Calculated properties

PtCo (space group P-3m1, #164), (10-10) surface plane, 9.2 Å thick film / DFT-PBEsol (remark: doubtful: the cells may differ in a second way, such as a distortion that only some of them made, so their differences needn't come from the stated change) / electronic DOS in a window of about ±0.2 eV centered on the Fermi energy: 1.046 states/eV per atom / spin polarisation in the vicinity of the Fermi level: -45.20 % / maximum local spin moment: 1.954 Bohr magnetons
AlGa2Ni2 (space group P-3m1, #164), (11-20) surface plane, 8.0 Å thick film / DFT (LDA) / electronic DOS in a window of about ±0.2 eV centered on the Fermi energy: 0.431 states/eV per atom
VHf6As2 (space group P-62m, #189), (10-10) surface plane, 6.4 Å thick film / HISS / electronic DOS in a window of about ±0.2 eV centered on the Fermi energy: 0.719 states/eV per atom
In3PdIr2Mg3, (10-10) film, film thickness ~13 Å, plane indexed on the ordered lattice, Ga replacing the outermost In atoms / DFT-PBEsol / electronic DOS in a window of about ±0.2 eV centered on the Fermi energy: 0.393 states/eV per atom
LaIrIn2 (space group Cmcm) / DFT-HSE06 / electronic DOS in a window of about ±0.2 eV centered on the Fermi energy: 0.414 states/eV per atom
Bi2SmLi3 (space group P-3m1, #164), (10-10) surface plane, 8.1 Å thick film / DFT-PBEsol / electronic DOS in a window of about ±0.2 eV centered on the Fermi energy: 1.844 states/eV per atom / spin polarisation in the vicinity of the Fermi level: 80.40 % / maximum local spin moment: 5.612 Bohr magnetons
Pd2AsTe (space group P-6m2, #187) / HSEsol / electronic DOS in a window of about ±0.2 eV centered on the Fermi energy: 0.455 states/eV per atom
Au2Pd2Mo (space group P-3m1, #164), (10-10) surface plane, 4.8 Å thick film / HSE12s / electronic DOS in a window of about ±0.2 eV centered on the Fermi energy: 0.341 states/eV per atom
PtPd2Al (space group I4/mcm), (101) surface, 4.4 Å film / DFT (LDA) / electronic DOS in a window of about ±0.2 eV centered on the Fermi energy: 0.834 states/eV per atom
W5NbTa2 (space group I4/mmm, #139), (100) surface plane, 9.0 Å thick film / DFT-PBEsol (remark: doubtful) / electronic DOS in a window of about ±0.2 eV centered on the Fermi energy: 0.698 states/eV per atom
Fe4ZrSi2 (space group P42/mnm, #136), (100) surface plane, 3.4 Å thick film / DFT-PBEsol / electronic DOS in a window of about ±0.2 eV centered on the Fermi energy: 0.760 states/eV per atom / spin polarisation in the vicinity of the Fermi level: -25.50 % / maximum local spin moment: 2.484 Bohr magnetons
Sn6InRh4 (space group I-42m, #121), (001) surface plane, 9.7 Å thick film / WC (remark: doubtful) / electronic DOS in a window of about ±0.2 eV centered on the Fermi energy: 0.452 states/eV per atom
Ni2Mn, (001) film, ~11 Å slab cut parallel to {100} of the cubic parent structure, with Pd occupying the outermost Mn sites / BEEF-vdW / electronic DOS in a window of about ±0.2 eV centered on the Fermi energy: 1.250 states/eV per atom / spin polarisation in the vicinity of the Fermi level: -25.71 % / maximum local spin moment: 3.175 Bohr magnetons
Al2In3Ti3, (10-10) film, film thickness ~13 Å, plane indexed on the ordered lattice, Sn replacing the outermost Al atoms / DFT-PBEsol / electronic DOS in a window of about ±0.2 eV centered on the Fermi energy: 0.726 states/eV per atom
TaAuAg, (110) film, about 8 Å thick / DFT-r2SCAN / electronic DOS in a window of about ±0.2 eV centered on the Fermi energy: 0.626 states/eV per atom
Al4NiCoRu2 (space group I4/mmm, #139), (100) surface plane, 6.2 Å thick film / DFT-HSE06 / electronic DOS in a window of about ±0.2 eV centered on the Fermi energy: 0.316 states/eV per atom
InZn2Au2 (space group P4/mbm, #127), (100) surface plane, 7.8 Å thick film / rev-vdW-DF2 / electronic DOS in a window of about ±0.2 eV centered on the Fermi energy: 0.352 states/eV per atom
Zn3PdPt2Zr3 (space group P-62m, #189), (10-10) surface plane, 12.4 Å thick film / DFT-HSE06 / electronic DOS in a window of about ±0.2 eV centered on the Fermi energy: 0.528 states/eV per atom
SnRh2Y3, (101) film, film thickness ~10 Å, plane indexed on the ordered lattice, Co replacing the outermost Rh atoms / DFT-r2SCAN / electronic DOS in a window of about ±0.2 eV centered on the Fermi energy: 0.610 states/eV per atom
GaZnSc2 (space group Fm-3m, #225), (110) surface plane, 11.7 Å thick film / DFT-HSE06 / electronic DOS in a window of about ±0.2 eV centered on the Fermi energy: 0.664 states/eV per atom
InAuLa, (001) film, film thickness ~12 Å, plane indexed on the ordered lattice, Sr replacing the outermost La atoms / AM05 / electronic DOS in a window of about ±0.2 eV centered on the Fermi energy: 0.716 states/eV per atom
Sn4NiPd (space group P21/c, #14), (010) surface plane, 3.5 Å thick film / DFT-r2SCAN / electronic DOS in a window of about ±0.2 eV centered on the Fermi energy: 0.698 states/eV per atom
LaMg4Ca3 (space group P4/mmm, #123) / DFT-r2SCAN / electronic DOS in a window of about ±0.2 eV centered on the Fermi energy: 0.964 states/eV per atom
Mg3La3PdIn2 (space group P-62m), (10-10) surface, 19.8 Å film / r²SCAN+SOC / electronic DOS in a window of about ±0.2 eV centered on the Fermi energy: 0.977 states/eV per atom